Simulation summary

tetragonal Ca$_{2}$AgZn$_{3}$Ge$_{4}$ (space group P$\bar{4}$m2, no. 115) was studied in r²SCAN, where its imaginary part of the interband dielectric function at 3 eV equals 19 and its imaginary part of the interband dielectric function at 5 eV equals 6.8.
Mg3RuZn8 (space group P3m1) was studied in r²SCAN, where its imaginary part of the interband dielectric function at 3 eV equals 20 and its imaginary part of the interband dielectric function at 5 eV equals 5.4.
Within r²SCAN, PtZn3 (space group Pmmn) is found to have an imaginary part of the interband dielectric function at 3 eV of 12 and an imaginary part of the interband dielectric function at 5 eV of 7.0.
tetragonal Hf$_{2}$Pt$_{2}$Sn (space group P4/mbm, no. 127) was studied in r²SCAN, where its imaginary part of the interband dielectric function at 0.5 eV equals 22, its imaginary part of the interband dielectric function at 0.75 eV equals 30, its imaginary part of the interband dielectric function at 1 eV equals 48, its imaginary part of the interband dielectric function at 1.25 eV equals 32, its imaginary part of the interband dielectric function at 1.5 eV equals 24 and its imaginary part of the interband dielectric function at 2 eV equals 22.
Within r²SCAN, tetragonal Ca$_{2}$Rh$_{5}$SnSi$_{2}$ (space group P4/mbm, no. 127) is found to have an imaginary part of the interband dielectric function at 3 eV of 9.8 and an imaginary part of the interband dielectric function at 5 eV of 7.7.
Within r²SCAN, orthorhombic Sc$_{4}$GaAlO (space group Cmcm, no. 63) is found to have an imaginary part of the interband dielectric function at 0.5 eV of 17, an imaginary part of the interband dielectric function at 0.75 eV of 37, an imaginary part of the interband dielectric function at 1 eV of 46, an imaginary part of the interband dielectric function at 1.25 eV of 35, an imaginary part of the interband dielectric function at 1.5 eV of 24 and an imaginary part of the interband dielectric function at 2 eV of 16.
orthorhombic DyNiGe$_{3}$ (space group Cmmm, no. 65) was studied in r²SCAN, where its imaginary part of the interband dielectric function at 0.5 eV equals 31, its imaginary part of the interband dielectric function at 0.75 eV equals 27, its imaginary part of the interband dielectric function at 1 eV equals 21, its imaginary part of the interband dielectric function at 1.25 eV equals 27, its imaginary part of the interband dielectric function at 1.5 eV equals 24 and its imaginary part of the interband dielectric function at 2 eV equals 22.
Within r²SCAN, TaNi9Sn2 (space group P4/mmm) is found to have an imaginary part of the interband dielectric function at 3 eV of 15 and an imaginary part of the interband dielectric function at 5 eV of 8.1.
rhombohedral MgGa$_{12}$Al$_{6}$ (space group R$\bar{3}$m, no. 166) was studied in r²SCAN, where its imaginary part of the interband dielectric function at 3 eV equals 10 and its imaginary part of the interband dielectric function at 5 eV equals 2.4.
tetragonal Y$_{2}$RuAg$_{2}$ (space group I4/mmm, no. 139) was studied in r²SCAN, where its imaginary part of the interband dielectric function at 0.5 eV equals 37, its imaginary part of the interband dielectric function at 0.75 eV equals 59, its imaginary part of the interband dielectric function at 1 eV equals 57, its imaginary part of the interband dielectric function at 1.25 eV equals 30, its imaginary part of the interband dielectric function at 1.5 eV equals 19 and its imaginary part of the interband dielectric function at 2 eV equals 16.
Within r²SCAN, cubic Sc$_{2}$RhIr (space group Fm$\bar{3}$m, no. 225) is found to have an imaginary part of the interband dielectric function at 0.5 eV of 110, an imaginary part of the interband dielectric function at 0.75 eV of 97, an imaginary part of the interband dielectric function at 1 eV of 48, an imaginary part of the interband dielectric function at 1.25 eV of 30, an imaginary part of the interband dielectric function at 1.5 eV of 21 and an imaginary part of the interband dielectric function at 2 eV of 9.4.
Within r²SCAN, orthorhombic LaMgPd (space group Pnma, no. 62) is found to have an imaginary part of the interband dielectric function at 0.5 eV of 72, an imaginary part of the interband dielectric function at 0.75 eV of 55, an imaginary part of the interband dielectric function at 1 eV of 39, an imaginary part of the interband dielectric function at 1.25 eV of 25, an imaginary part of the interband dielectric function at 1.5 eV of 17 and an imaginary part of the interband dielectric function at 2 eV of 14.